Computed values

harmonic transition-state theory on rev-vdW-DF2 run on the reaction H2* → 2 H* on Co/Si-terminated CoSi(100) precovered with 13.7 Si per nm², 1.17 nm² cell (remark: this method missed its lab check on clean surfaces' barriers) finished: log10 of the forward rate constant in s⁻¹ (200 °C) = 3.7, log10 of the forward rate constant in s⁻¹ (300 °C) = 4.6, log10 of the forward rate constant in s⁻¹ (400 °C) = 5.3, log10 of the backward rate constant in s⁻¹ (300 °C, per site at unit coverages) = 0.4, log10 of the reaction probability per collision from the gas (300 °C) = -6.6
harmonic transition-state theory on r2SCAN+rVV10//rev-vdW-DF2 run on reaction cyclo[CH(SiI)CHCHCHCH]* → cyclo[CH(Si)CHCHCHCH]* + I* on Si/Ti-terminated C54-TiSi2(131) (axes a < b < c) (remark: the same calculation in rev-vdW-DF2 missed its lab check on barriers) finished: log10 of the forward rate constant in s⁻¹ (200 °C) = 8.2, log10 of the forward rate constant in s⁻¹ (300 °C) = 8.9, log10 of the forward rate constant in s⁻¹ (400 °C) = 9.4, log10 of the backward rate constant in s⁻¹ (300 °C, per site at unit coverages) = 0.4
harmonic transition-state theory on optB88-vdW//rev-vdW-DF2 run on reaction Ni(acac)2* → Ni(acac)* + acac* on Al/Ni-terminated NiAl(110) precovered with 11.0 H per nm², 1.64 nm² cell, acac: acetylacetonate (remark: the same calculation in rev-vdW-DF2 missed its lab check on clean surfaces' barriers; the saddle has no imaginary mode on a rigid slab; DFT didn't follow the whole path; the saddle is mainly another motion than the bond's breaking; may be too fast, as any rise to the separated fragments isn't counted) finished: log10 of the forward rate constant in s⁻¹ (200 °C) = 9.5, log10 of the forward rate constant in s⁻¹ (300 °C) = 10.2, log10 of the forward rate constant in s⁻¹ (400 °C) = 10.6, log10 of the reaction probability per collision from the gas (300 °C, if the layer doesn't block it) = 0.0
harmonic transition-state theory on RPBE//rev-vdW-DF2 run on the reaction CH2C(CH)NH2* → CH2C(CH)NH* + H* on Al/Cu-terminated θ-CuAl2(101) (remark: the surface itself rearranges) finished: log10 of the forward rate constant in s⁻¹ (200 °C) = -2.2, log10 of the forward rate constant in s⁻¹ (300 °C) = 0.3, log10 of the forward rate constant in s⁻¹ (400 °C) = 2.1
harmonic transition-state theory on r2SCAN+rVV10//rev-vdW-DF2 run on the reaction NH3* → NH2* + H* on Ru(0001) precovered with 11.8 F per nm², 1.02 nm² cell (remark: the same calculation in rev-vdW-DF2 missed its lab check on clean surfaces' barriers; the barrier may be too high, as the path starts above the reactants' lowest state) finished: log10 of the forward rate constant in s⁻¹ (200 °C) = -11.7, log10 of the forward rate constant in s⁻¹ (300 °C) = -7.5, log10 of the forward rate constant in s⁻¹ (400 °C) = -4.5, log10 of the backward rate constant in s⁻¹ (300 °C, per site at unit coverages) = 6.4, log10 of the reaction probability per collision from the gas (300 °C, if the layer doesn't block it) = -5.5
harmonic transition-state theory on rev-vdW-DF2 run on reaction Rh(EtCp)(CO)2* + O* → Rh(EtCp)(CO)* + CO2* on Rh(111) precovered with 7.6 O per nm², cell cross-section 1.57 nm^2 (remark: this method missed its lab check on clean surfaces' barriers; the layer rearranges into a higher form than its reference, and a lower one may exist; the layer has a lower arrangement that the search missed; the search may have missed a lower arrangement of the layer; may be too fast, as any rise to the separated fragments isn't counted) finished: log10 of the forward rate constant in s⁻¹ (200 °C, per site at unit coverages) = 2.5, log10 of the forward rate constant in s⁻¹ (300 °C, per site at unit coverages) = 4.3, log10 of the forward rate constant in s⁻¹ (400 °C, per site at unit coverages) = 5.5
harmonic transition-state theory on rev-vdW-DF2 run on SiH2CH3* dissociation into CH3* and SiH2* on the Si/Ti-terminated Ti5Si3(0001) surface (remark: this method missed its lab check on barriers; the program warned about an electronic state) finished: log10 of the forward rate constant in s⁻¹ (200 °C) = -1.3, log10 of the forward rate constant in s⁻¹ (300 °C) = 1.4, log10 of the forward rate constant in s⁻¹ (400 °C) = 3.3, log10 of the backward rate constant in s⁻¹ (300 °C, per site at unit coverages) = -0.2
harmonic transition-state theory on optB88-vdW//rev-vdW-DF2 run on reaction Co(acac)2* → Co(CH3C(O)CC(CH3)O)(acac)* + H* on Co/Si-terminated CoSi2(110), acac: acetylacetonate (remark: the same calculation in rev-vdW-DF2 missed its lab check on barriers) finished: log10 of the forward rate constant in s⁻¹ (200 °C) = 1.8, log10 of the forward rate constant in s⁻¹ (300 °C) = 3.9, log10 of the forward rate constant in s⁻¹ (400 °C) = 5.5, log10 of the backward rate constant in s⁻¹ (300 °C, per site at unit coverages) = 8.3, log10 of the reaction probability per collision from the gas (300 °C) = 0.0
harmonic transition-state theory on r2SCAN+rVV10//rev-vdW-DF2 run on reaction Ru(chd)(CO)3* → Ru(cyclo[CH2CHCHCHCHCH])(CO)3* + H* on Al/Ru-terminated RuAl(110), chd: 1,3-cyclohexadiene (remark: the same calculation in rev-vdW-DF2 missed its lab check on barriers; the barrier may be far too high, as the path may not begin at the reactant's lowest pose; the slab's lower magnetic state isn't used) finished: log10 of the forward rate constant in s⁻¹ (200 °C) = -4.5, log10 of the forward rate constant in s⁻¹ (300 °C) = -1.1, log10 of the forward rate constant in s⁻¹ (400 °C) = 1.3, log10 of the reaction probability per collision from the gas (300 °C) = 0.0
harmonic transition-state theory on r2SCAN+rVV10//rev-vdW-DF2 run on reaction Ir(acac)(CO)2* → Ir(CH3C(O)CC(CH3)O)(CO)2* + H* on Ir(211) precovered with 5.5 H per nm², 1.82 nm² cell, acac: acetylacetonate (remark: the same calculation in rev-vdW-DF2 missed its lab check on clean surfaces' barriers; an adsorbed state may be short-lived; the barrier may be far too high, as the path may not begin at the reactant's lowest pose; may be too fast, as any rise to the separated fragments isn't counted) finished: log10 of the forward rate constant in s⁻¹ (200 °C) = 6.9, log10 of the forward rate constant in s⁻¹ (300 °C) = 8.1, log10 of the forward rate constant in s⁻¹ (400 °C) = 9.0
harmonic transition-state theory on r2SCAN+rVV10//rev-vdW-DF2 run on the reaction Si2H6* + F* → SiH3SiH2* + HF* on Si-terminated tetragonal MoSi2(112) precovered with 14.5 F per nm², 1.24 nm² cell (remark: the same calculation in rev-vdW-DF2 missed its lab check on clean surfaces' barriers; the surface itself rearranges; the layer rearranges into a lower form than its reference; the layer has a lower arrangement that the search missed; the barrier may be too high, as the path starts above the reactants' lowest state; the layer rearranges into a higher form than its reference, and a lower one may exist; may include a further rebuilding of the surface) finished: log10 of the forward rate constant in s⁻¹ (200 °C, per site at unit coverages) = -17.9, log10 of the forward rate constant in s⁻¹ (300 °C, per site at unit coverages) = -12.6, log10 of the forward rate constant in s⁻¹ (400 °C, per site at unit coverages) = -8.9
harmonic transition-state theory on r2SCAN+rVV10//rev-vdW-DF2 run on the reaction HCHO* → HCO* + H* on Mo(110) precovered with 2.3 (Cp) per nm², 1.75 nm² cell (remark: the same calculation in rev-vdW-DF2 missed its lab check on clean surfaces' barriers) finished: log10 of the forward rate constant in s⁻¹ (200 °C) = 9.9, log10 of the forward rate constant in s⁻¹ (300 °C) = 10.5, log10 of the forward rate constant in s⁻¹ (400 °C) = 10.9, log10 of the backward rate constant in s⁻¹ (300 °C, per site at unit coverages) = 5.2